First-principles data

| Formula | System | Theory | Remark | ¹⁷O quadrupole coupling C_Q (eQV_zz/h) [MHz] |
|---|---|---|---|---|
| amorphous InGaZnO4 (cooled at 3 K/ps) | O atom (bonded to 2 In and 2 Zn; 3.58 Å from the defect) at an O vacancy (charge 0; the missing O was bonded to 1 Ga and 2 Zn; nearest metals Ga at 1.4 Å, Zn at 1.8 Å, Zn at 1.9 Å, Ga at 2.9 Å and Ga at 3.0 Å) | LAK on r²SCAN geometries | such values missed their lab check; a learned potential made the glass | -1.89 |